Calculated properties

With r2SCAN+rVV10, we obtain for Ba₂ZnAsP (space group Pmmn, No. 59) an electrons per atom (filled shells, Ba 5p) of 6.0, a band centre from the valence band top (filled shells, Ba 5p) of -13.60 eV, an electrons per atom (filled shells, Zn 3d) of 10, a band centre from the valence band top (filled shells, Zn 3d) of -7.61 eV, an electrons per atom (filled shells, As 4s) of 1.8 and a band centre from the valence band top (filled shells, As 4s) of -9.83 eV.

With r²SCAN, we obtain for Ti₆Ni₂N (space group C2/m, No. 12) a colour CIELAB (L*) of 78, a colour CIELAB (a*) of 2, a colour CIELAB (b*) of 6 and a colour CIELAB (C*) of 6.

Calculations on Ti₄Ni₂Ga₅ (space group P2/m, No. 10) with r²SCAN yield an elastic constant (C46) of 5.0 GPa.

Calculations on Ag₉GaS₆ (space group P1, No. 1) with r2SCAN shifted to the HSE06 gap yield a refractive index at 589 nm (at 19° from b) of 2.99, a refractive index at 589 nm (at 48° from a) of 3.03 and a refractive index at 589 nm (nearly perpendicular to the ab plane) of 3.12.

With r²SCAN, we obtain for the Mössbauer hyperfine parameters of 119Sn in Sr₂CuSn₃ (space group Fmmm, No. 69) a mean isomer shift against CaSnO3 or SnO2 of 1.89 mm/s.

With r²SCAN, we obtain for Y₂InC (space group R3̄m, No. 166) a colour CIELAB (L*) of 73, a colour CIELAB (a*) of -1, a colour CIELAB (b*) of 5 and a colour CIELAB (C*) of 5.

Calculations on Y₃Ni₁₉B₁₀ (space group C2/m, No. 12) with r²SCAN yield a nearest neighbours (B–B) of 1.80 Å, a nearest neighbours (Ni–B) of 2.02 Å, a nearest neighbours (Y–Ni) of 2.76 Å and a nearest neighbours (Y–B) of 2.77 Å.

Calculations on FePd₃Au₂ (space group Cmmm, No. 65) with r²SCAN (remark: metallic, and in good metals electrons carry most of the heat) yield a bulk over shear modulus of 3.95, a longitudinal sound speed of 4.05 km/s, a transverse sound speed of 1.76 km/s, a mean sound speed of 1.99 km/s, a Debye temperature of 237 K and a minimum lattice thermal conductivity of 0.68 W/(m K).